Crystal & Symmetry & System & Functional & Remark & Result \\
\hline
W at the Σ19 (116)[1-10] symmetric tilt grain boundary in bcc Mo & - & substituting for Mo 3.3 Å from the boundary plane, one solute atom per 0.61 nm² & r²SCAN & this method missed its lab check & segregation energy from a substitutional site in bulk Mo (negative if bound) 0.02 eV \\
AlMe2Cl adsorbed on bare α-Al2O3(0001) & - & coverage 0.73 × 10¹⁴ cm⁻², molecular state & HSE06-D3//r2SCAN+rVV10 & not checked against measurements & adsorption energy (against half a free [AlMe2Cl]2 molecule) -3.86 eV \\
second transition state in the aqueous oxidation of the Si-Si bond of Si(OH)3-SiH2OH (a cluster model of silicon) by HO2⁻ & - & 3 further explicit waters, etchant at 1 mol/L, multistep oxidation; at this point: Si-O forms and Si-O breaks & ωB97M-V/SMD//B3LYP-D4 & - & Si-Si Wiberg bond order (bond to the leaving group) 0.86; intrinsic atomic orbital charge on the central Si 1.47 e; intrinsic atomic orbital charge on the leaving Si 0.75 e; Si-O Wiberg bond order (forming bond) 0.23 \\
MgCu4In & F-43m & - & r²SCAN & not checked against measurements & share of the projected density of states at the Fermi level (Mg s orbitals) 3 %; share of the projected density of states at the Fermi level (Mg p orbitals) 3 %; share of the projected density of states at the Fermi level (Cu s orbitals) 12 %; share of the projected density of states at the Fermi level (Cu p orbitals) 16 %; share of the projected density of states at the Fermi level (Cu d orbitals) 24 %; share of the projected density of states at the Fermi level (In s orbitals) 2 % \\
bare Ru(0001) surface & - & pinacolborane adsorbed, simulation cell cross-section 1.01 nm² & transition-state theory on optB88-vdW//r2SCAN+rVV10 & not checked against measurements & Arrhenius activation energy of molecular desorption (250 °C) 0.55 eV; log10 of the rate constant of molecular desorption in s⁻¹ (150 °C) 9.4; log10 of the rate constant of molecular desorption in s⁻¹ (250 °C) 10.7; log10 of the rate constant of molecular desorption in s⁻¹ (350 °C) 11.5; log10 of the rate constant of molecular desorption in s⁻¹ (450 °C) 12.1 \\
dinickel silicide (Ni2Si) & Pnma & isolated [010] wire in vacuum, 0.57 nm in diameter,, periodic Ni6Si3 cell of 9 atoms, current parallel to the wire, at 300 K & r²SCAN & not checked against measurements; another spin state competes & ballistic conductance 2.58 G₀; ballistic conductance per cross-sectional area 0.771 ×10¹⁵ S/m²; ratio to the bulk's ballistic conductance per area 1.18; ratio to the bulk's conductivity (at the same constant relaxation time) 0.803 \\
orthorhombic Hf0.5Zr0.5O2(100) film on an amorphous SiO2 substrate & - & O atom (bonded to 1 Si at 1.61 Å and 1 Hf at 2.10 Å with an angle of 128°; 4.9 Å from the defect's centre; 0.7 Å into the amorphous SiO2 from the interface) at an O vacancy (charge 0; 0.4 Å into the orthorhombic Hf0.5Zr0.5O2 from the interface) in a stack & PBEsol ΔSCF on HSE06 geometries & atoms' shifts narrowly missed their lab check; one small model of the interface; the alloy is an ordered stand-in; includes this model's interface dipole & core-level O 1s binding-energy shift (relative to the mean line inside the orthorhombic Hf0.5Zr0.5O2 without the defect) -0.24 eV; initial-state part of the O 1s shift (relative to the mean line inside the orthorhombic Hf0.5Zr0.5O2 without the defect) -0.90 eV; final-state (screening) part of the O 1s shift (relative to the mean line inside the orthorhombic Hf0.5Zr0.5O2 without the defect) 0.66 eV \\
diamond cubic Si & Fd-3m & B on Si's site next to interstitial Cr, charge +1, spin 2, about Cs symmetry, nucleus: Si with 1 B at 2.19 Å, 3 Si at 2.38 to 2.45 Å and 1 Cr at 2.61 Å, 2.61 Å from the atom with the most spin & DD-PBE0 on HSE06 geometries & the isotropic part lacks core polarization & isotropic ²⁹Si hyperfine coupling a 1.82 MHz; axial ²⁹Si hyperfine coupling b (A∥ = a + 2b) -2.15 MHz \\
reaction cyclo[C(CHC)CCHCHCH]* → cyclo[CCCHCHCH]* + CHC* on Al-terminated RuAl(100) & - & - & optB88-vdW//rev-vdW-DF2 & not checked against measurements & reaction energy (each species adsorbed separately) 0.12 eV \\
CH3N(C)CH2CH2N(C)CH3 adsorbate on the Al/Co-terminated CoAl(110) facet & - & - & rev-vdW-DF2 & this method missed its lab check & formation energy (against CH4(g), NH3(g) and H2(g)) 5.03 eV \\
LiPt2 & Fd-3m & structure optimized with r2SCAN & LAK & - & product ρλ of resistivity and mean free path (constant mean free path) 12.6 ×10⁻¹⁶ Ω m² \\
amorphous HfO2 surface at a coverage of 6.7 OH per nm² & - & C atom (bonded to 3 H and C; one of 4 alike) of intact adsorbed SiH3(NiPr2), coverage = 0.84/nm2 & r2SCAN on r2SCAN+rVV10 geometries & one small patch, and a learned potential made the glass & Bader charge of C (ground state) 0.00 e; Bader charge of C (with the core hole, counting its charge) -1.10 e; adsorbate's gain of Bader electrons with the core hole (which overstates the charge transfer) 0.07; range of the initial-state C 1s shifts over the like atoms (highest less lowest) 0.22 eV \\